Crystal & Case & Method & Remark & log10(rate on H-terminated SiGe / rate on SiO2) at 150 °C & log10(rate on H-terminated SiGe / rate on SiO2) at 250 °C & log10(rate on H-terminated SiGe / rate on SiO2) at 350 °C \\
\hline
Si0.5Ge0.5(100)-(2×1) surface with one H per dimer atom versus an amorphous SiO2 surface with 4.1 OH per nm² & initial uptake of tetrakis(ethylmethylamido)hafnium with no inhibitor, precursor pressure at the surface 10 Pa & transition-state theory on r2SCAN+rVV10 (no better than guessing on published processes) & this method missed its lab check on sticking probabilities; first steps on ideal surfaces, not a film's selectivity; one patch of a glass that a learned potential made; the slab has a lower form; this approach missed its lab check on selectivity; uptake on SiO2 may be too high & -1.4 & -2.4 & -3.0 \\